Computed values

compound & functional & length of the Ge-H bond to the dissociating ligand before dissociation [Å] & summed Wiberg-Mayer bond order to the departing ligand & inverse compliance constant of the breaking bond [N/m] & net Bader charge on the leaving group in the reactant [e] & De to unrelaxed fragments [kJ/mol] \\
\hline
gas-phase reaction GeH3(OH) → GeH2(OH) + H & PBE0-D3(BJ) & 1.532 & 0.93 & 265 & -0.35 & 352 \\
the gas-phase reaction GeH3(OiPr) → GeH2(OiPr) + H & PBE0-D3(BJ) & 1.533 & 0.93 & 263 & -0.35 & 355 \\
gas-phase reaction GeH3(NH2) → GeH2(NH2) + H & PBE0-D3(BJ) & 1.538 & 0.91 & 255 & -0.37 & 343 \\
gas-phase reaction GeH3(CF3) → GeH2(CF3) + H & PBE0-D3(BJ) & 1.521 & 0.97 & 279 & -0.32 & 363 \\